Mn→Ir substitution (Mn in place of Ir) at the Σ3 (111)[1-10] symmetric tilt GB in CsCl-structure IrAl, solute coverage of one atom per 0.62 nm² / GGA-PBEsol (remark: not checked against measurements; a lower, rearranged form isn't counted; the fracture surfaces are metastable) / Rice-Wang change in the work of separation per solute atom (negative if embrittling) (solute at its most stable site on either fracture surface) -1.12 eV
Mn at the Ru(0001)/TiN(111) coincidence interface with N-terminated TiN, 1.01 nm² of interface per solute atom, surface cell ratio 16:13, relative rotation 13.9°, residual TiN strain 0.3% / 0.3% / r²SCAN (remark: this method missed its lab check; an idealized interface, with no sites tried inside the TiN) / Rice-Wang change in the work of separation per solute atom (negative if embrittling) (solute on the Ru fracture surface) 0.40 eV / change in the work of separation per area (solute on the Ru fracture surface) 0.06 J/m²
Cl-doped Σ11 (332)[1-10] symmetric tilt grain boundary in bcc Mo, solute coverage of one atom per 0.93 nm² / r²SCAN (remark: only its sign was checked against measurements) / Rice-Wang change in the work of separation per solute atom (negative if embrittling) (solute at its most stable site on either fracture surface) -4.77 eV / change in the work of separation per area (solute at its most stable site on either fracture surface) -0.82 J/m²
interstitial F at the coincidence interface of tetragonal MoSi2(110) with Ti-terminated TiN(111), 0.71 nm² of interface per solute atom, surface cell ratio 4:9, relative rotation 0.1°, residual TiN strain 0.9% / 0.6% / r²SCAN (remark: this method missed its lab check; an idealized interface, with no sites tried inside the TiN; the conductor would break within itself first) / Rice-Wang change in the work of separation per solute atom (negative if embrittling) (solute on the MoSi2 fracture surface) -2.09 eV / change in the work of separation per area (solute on the MoSi2 fracture surface) -0.47 J/m²
S substituting for Ti at the metastable form of the coincidence interface of C54 TiSi2(001) with N-terminated wurtzite AlN(000-1), one solute per 0.79 nm² of interface, 4:9 surface-cell match, rotation angle 0.1°, AlN under 2.5% and 1.9% in-plane strain, a shortest, c longest / RPBE (remark: the same calculation in r2SCAN missed its lab check; an idealized interface, with no sites tried inside the AlN; the clean interface may be only metastable; the fracture surfaces are metastable; the conductor would break within itself first) / Rice-Wang change in the work of separation per solute atom (negative if embrittling) (solute on the TiSi2 fracture surface) -1.36 eV
Al replacing Si at the coincidence-lattice interface between Ru(0001) and Si-terminated CoSi2(111), areal solute density 1/0.86 nm⁻², commensurate 7:13 surface cells, θ = 5.2°, ε(Ru) = 2%, 2% / r²SCAN (remark: this method missed its lab check; an idealized interface, with no sites tried inside the Ru; the conductor would break within itself first) / Rice-Wang change in the work of separation per solute atom (negative if embrittling) (solute on the CoSi2 fracture surface) 0.31 eV / change in the work of separation per area (solute on the CoSi2 fracture surface) 0.06 J/m²
Th at the coincidence interface of Ir(111) with two sheets of graphene, one solute atom per 0.83 nm², matched at 13:16 surface cells, rotated by 13.9°, graphene strained by -0.5% and -0.5% / r2SCAN+rVV10 (remark: the same calculation in r2SCAN missed its lab check; an idealized interface, with no sites tried inside the graphene) / Rice-Wang change in the work of separation per solute atom (negative if embrittling) (solute on the graphene fracture surface) 8.36 eV / change in the work of separation per area (solute on the graphene fracture surface) 1.62 J/m²
interstitial O at the coincidence interface of C54 TiSi2(001) with Ta-terminated WC-type TaN(0001), one solute per 1.38 nm² of interface, 7:19 surface-cell match, rotation angle 4.2°, TaN under -1.2% and -1.8% in-plane strain, a shortest, c longest / r²SCAN (remark: this method missed its lab check; an idealized interface, with no sites tried inside the TaN; the host has moments that may be an artifact; the conductor would break within itself first) / Rice-Wang change in the work of separation per solute atom (negative if embrittling) (solute on the TiSi2 fracture surface) -0.40 eV / change in the work of separation per area (solute on the TiSi2 fracture surface) -0.05 J/m²
S segregated to the coincidence interface between Ir(111) and TiN(001), 1.02 nm² of interface per solute atom, surface cell ratio 16:11, relative rotation 4.3°, residual TiN strain 3.6% / 0.3% / RPBE (remark: the same calculation in r2SCAN missed its lab check; an idealized interface, with no sites tried inside the TiN) / Rice-Wang change in the work of separation per solute atom (negative if embrittling) (solute on the Ir fracture surface) -3.35 eV
P at the coincidence interface of Mo(110) with Ru(0001), one solute atom per 1.05 nm², matched at 15:16 surface cells, rotated by 24.7°, Ru strained by 3% and 0.9% / r²SCAN (remark: this method missed its lab check; an idealized interface, with no sites tried inside the Ru) / Rice-Wang change in the work of separation per solute atom (negative if embrittling) (solute on the Ru fracture surface) -1.30 eV / change in the work of separation per area (solute on the Ru fracture surface) -0.20 J/m²
interstitial H at the metastable form of the coincidence interface of Si-terminated NiSi2(111) with N-terminated TiN(111), 0.88 nm² of interface per solute atom, surface cell ratio 7:12, relative rotation 10.9°, residual TiN strain -2.8% / -2.8% / GGA-PBEsol (remark: the same calculation in r2SCAN missed its lab check; an idealized interface, with no sites tried inside the TiN; the clean interface may be only metastable; the conductor would break within itself first; the fracture surfaces are metastable) / Rice-Wang change in the work of separation per solute atom (negative if embrittling) (solute on the NiSi2 fracture surface) -0.28 eV
P substituting for Cu at the coincidence interface of Al-terminated θ-CuAl2(001) with two sheets of graphene, solute density one per 1.08 nm², 3:20 coincidence cell, 15° rotation, graphene strained by 3.5% and -0.4% / rev-vdW-DF2 (remark: the same calculation in r2SCAN missed its lab check; an idealized interface, with no sites tried inside the graphene) / Rice-Wang change in the work of separation per solute atom (negative if embrittling) (solute on the CuAl2 fracture surface) -0.28 eV